DFT results

rev-vdW-DF2 gives the decomposition of *CHOH to *CH and *OH on CH₃C-modified Ir(111) (CH₃C coverage 5.8 nm⁻²) (slab cell with a surface area of 1.03 nm²) a d_TS(C-O), breaking bond of 2.07 Å, a magnitude of the imaginary frequency at the transition state in the rigid-slab approximation of 322 cm-1, a net QTAIM charge on the adsorbate in the transition state of -0.55 e and a zero-point vibrational energy correction to the forward reaction barrier of -0.08 eV. rev-vdW-DF2 gives the reaction CO* → C* + O* on Ru/Si-terminated CsCl-type RuSi(110) precovered with 14.4 Si per nm² (0.97 nm² cell) (remark: the surface itself rearranges) a d_TS(C-O), breaking bond of 2.14 Å, a magnitude of the imaginary frequency at the transition state in the rigid-slab approximation of 222 cm-1, a net QTAIM charge on the adsorbate in the transition state of -3.11 e and a zero-point vibrational energy correction to the forward reaction barrier of -0.04 eV. rev-vdW-DF2 predicts that the reaction CH3OH* → CH3* + OH* on Ru(0001) precovered with 5.9 O per nm² (1.02 nm² cell) has a d_TS(C-O), breaking bond of 2.13 Å, a magnitude of the imaginary frequency at the transition state in the rigid-slab approximation of 513 cm-1, a net QTAIM charge on the adsorbate in the transition state of -0.16 e and a zero-point vibrational energy correction to the forward reaction barrier of -0.16 eV.